Simulation summary

crystal; space group; case; theory; result; experiment
Ta2In2SrO7; No. 139; -; r2SCAN+rVV10; "ρ_calc 6.52 g/cc; cohesive energy (E_coh) 6.27 eV/atom; N(EF) 0.059 per eV per atom"; -
Sc5GeS5; No. 12; -; r2SCAN; "surface energy γ of the lowest-energy face in its most stable termination 0.62 J/m^2; WF of the most easily formed facet in its most stable termination 3.74 eV"; -
hafnium molybdate (HfMo2O8); No. 198; (100) facet; r2SCAN; ionization energy 8.4 eV; -
Hf4Cd5Mg3O16; No. 5; -; r2SCAN+rVV10; mean atomic volume 13 Å³/atom; -
NbHf2Ba3KO10; No. 38; -; r2SCAN, with faces that a learned potential relaxed and DFT didn't; 5 nm particle formation energy from slabs optimized with a machine learning potential rather than DFT -3.204 eV/atom; -
Ni3FeSi4; No. 146; dilute As impurity; r2SCAN; "As solution energy E_sol 1.35 eV; heat of solution of arsenic at its solubility limit 1.47 eV; volume change per As solute atom 4.6 Å^3; heat of solution at saturation minus that from the element 0.12 eV"; -
Ga9Cu3O16(001) slab; No. 2; -; r2SCAN+U+rVV10; specific surface energy 1.7 J/m^2; -
YbPtZnGa; Pnma; -; r2SCAN; magnetic moment 0.0 μB per atom; -
La3O4; P-3m1; -; r2SCAN; mean atomic volume 18 Å³/atom; -
Nb2In5; P4/mbm; slab: large; r2SCAN; "Ead of H using r²SCAN -0.29 eV; Ead of N using r²SCAN -0.52 eV; E_ads(H) − E_ads(N) (r2SCAN) 0.23 eV"; -
Sb2Se2S; No. 166; -; HSE06+D3; formation energy per atom -0.3 eV/atom; -
MgSr2O2Cl2; No. 139; -; r2SCAN+rVV10; formation energy per atom -3.0 eV/atom; -
Mg5Ca3F16; No. 13; -; r2SCAN+rVV10; formation energy per atom -4.0 eV/atom; -
GaBa3N3; No. 176; -; r2SCAN+rVV10; calculated energy band gap 0.6 eV; -
Ga3Mg3LiTe8; No. 81; -; HSE06; "calculated smallest direct band-gap energy Eg,dir 2.38 eV; calculated band gap with SOC 2.08 eV"; -
Al3CuTeS4; No. 5; -; derived from HSE06, and from the study of doping limits (r2SCAN, against HSE06's band edges); energy difference between the n-type and p-type doping limits 0.77 eV; -
Ag2Cd2InV3O12; Cc; elements: metals; r2SCAN; minimum anti-site pair energy 0.04 eV; -
Si2C2H; No. 156; -; the study of doping limits (r2SCAN+rVV10, against HSE06's band edges); "p-type doping limit above the VBM 0.08 eV; n-type doping limit below the conduction band minimum -1.01 eV"; -
ZnBe8Cu3(10-11) slab; No. 160; -; r2SCAN; specific surface energy 2.2 J/m^2; -
Mg7GeMo16O56; P1; -; HSE06; formation energy per atom -2.1 eV/atom; -
PbO; R-3; -; HSE06; formation energy per atom -1.0 eV/atom; PbO (litharge, P4/nmm): formation enthalpy -51.5 kcal/mol (298 K)
Co4YB4; No. 86; -; r2SCAN; bulk modulus B 224 GPa; -
TaCuO3; No. 12; -; r2SCAN; formation energy per atom -2.3 eV/atom; -
InV3O8; P21/m; -; r2SCAN; formation energy per atom -2.3 eV/atom; -
Pt3V(111) slab; No. 221; -; r2SCAN; specific surface energy 1.7 J/m^2; -
Na9Ti3AlAs8; C2; -; PBEsol; magnetic moment 0.0 μB per atom; -
Co; Fm-3m; (211) surface; r2SCAN; work function 4.6 eV; Co (fcc, Fm-3m): work function 5 eV
AlMg2CuTe4(110) slab; No. 7; -; r2SCAN+rVV10; specific surface energy 0.4 J/m^2; -
WSc6N8; No. 225; -; LDA; bulk modulus B 210 GPa; -
Al5Ru12Zr9Cs2Sb2; No. 115; -; r2SCAN; "surface energy γ of the lowest-energy face in its most stable termination 0.05 J/m^2; WF of the most easily formed facet in its most stable termination 1.68 eV"; -
Hf3O(01-12) slab; No. 167; -; r2SCAN; specific surface energy 2.2 J/m^2; -
Be2SnSiAs4; I-4; -; r2SCAN; "donor level depth EC − ED (hydrogenic model) 30.5 meV; orbit radius of a donor electron in the hydrogenic model 19.4 Å; ε_static (point-charge screening) 12.1"; -